DFT results

At the LAK level, zirconium incorporated on the iron sublattice in a sheet of FeCl$_{3}$ (1 of 8 replaced) (remark: doubtful: the moment doesn't fit the electron count, so bands are partly filled on this k-mesh) shows a total magnetization of the cell of 5.004 μB and a highest spin moment of any atom of 4.021 μB. At the PW91 level, the (1 1 0) facet of Heusler GaPd$_{2}$Li (d$_{slab}$ = 10.5 Å) shows an average DOS within approximately ±0.2 eV of the Fermi level of 0.349 states/eV per atom. At the GGA-PBE level, the (10$\bar{1}$0) facet of SnSiC$_{2}$ (P6$_{3}$mc) (d$_{slab}$ = 8.7 Å) shows a surface energy per unit area of 1.59 J/m2. At the rVV10 level, an ultrathin sheet of Pt$_{4}$O$_{4}$SeS$_{3}$ (P3m1) (1-layer-thick film) (remark: doubtful) shows an ionization potential (IP) of 5.50 eV. According to revTPSS, the (0 1 0) facet of monoclinic KO$_{3}$Cl (d$_{slab}$ = 11.2 Å) (remark: doubtful: it includes the strain energy of another functional's geometry) has a surface energy per unit area of 0.15 J/m2. According to GGA-PBE, Cs$_{2}$GeI$_{6}$ (Fm$\bar{3}$m) (remark: doubtful: it includes the strain energy of another functional's geometry) has an enthalpy of formation of -0.90 eV atom⁻¹. At the SCAN level, Bi$_{2}$YLi$_{3}$ (P$\bar{3}$m1) shows an average DOS within approximately ±0.4 eV of the Fermi level of 0.073 states/eV per atom. At the HSE06@PBE level, the (1 0 0) facet of Ga$_{2}$InP$_{2}$As (Imm2) (d$_{slab}$ = 8.1 Å) shows a calculated smallest valence-to-conduction band gap at the same k-point of 2.021 eV. At the GGA-PBEsol level, the (010) surface of ZrTiO4 (P21/m) (7.7 Å film) shows a surface energy per unit area of 0.51 J/m2. According to GGA-PBEsol, monoclinic Cr5Te8 (C2/m) has a lattice parameter a of 11.89 angstrom, a cell parameter along the b axis of 7.768 angstrom, a lattice parameter c of 8.914 angstrom, a ρ of 6.862 g/cc, a mean nearest-neighbour (NN) spacing of 2.676 angstrom and a cell angle beta (conventional cell) of 131.2 degrees. At the r²SCAN level, antimony incorporated on the tin sublattice in CoSnO$_{2}$ (R$\bar{3}$m) (1 of 7 replaced) (remark: doubtful: it includes the strain energy of another functional's geometry) shows a substitutional energy of 0.64 eV. According to GGA-PBEsol, MoSi3C4 (P3m1) has a C$_{33}$ of 473.1 GPa, a C$_{44}$ of 60.82 GPa, a Poisson's ratio (Voigt–Reuss–Hill average) of 0.313, a v$_{L}$ (polycrystal) of 8.955 km s⁻¹, a polycrystalline transverse sound velocity of 4.674 km s⁻¹ and an elastic-constant Debye temperature T$_{D}$ of 701.2 K.